DFT results

Task: estimate the r2SCAN meta-GGA result for the (112̄0) surface of HgZn₂S₃ (mercury zinc sulfide) (R3m) (5.8 Å film).
Answer: ionization energy 6.3 eV

Task: estimate the DFT-LDA result for a sheet of InSbS4 (P2/m) (3 layers).
Answer: ionization energy 6.5 eV

Task: estimate the HSEsol result for the (100) surface of intermetallic Ca₂Pb (Pnma) (7.4 Å film).
Answer: ionization energy 3.1 eV

Task: estimate the HSE06 hybrid DFT result for the (0001) surface of RbMo₃Se₃ (rubidium molybdenum selenide) (P6₃/m) (8.9 Å film).
Answer: ionization energy 4.7 eV

Task: estimate the r2SCAN meta-GGA result for the (100) surface of CsCdInP₂ (cesium cadmium indium phosphide) (C2/m) (20.5 Å film).
Answer: ionization energy 3.7 eV

Q: What does HISS give for the (110) surface of AsHSr (P2₁/m) (6.3 Å film)?
A: The ionization energy is 4.3 eV.

Task: estimate the rVV10 result for a two-dimensional crystal of Ga₆SeTe₅ (Cm) (1 layer) (remark: doubtful).
Answer: ionization energy 5.2 eV

Task: estimate the r²SCAN+rVV10 result for the (010) surface of CaMnF₆ (calcium manganese fluoride) (C2/m) (8.6 Å film).
Answer: ionization energy 8.0 eV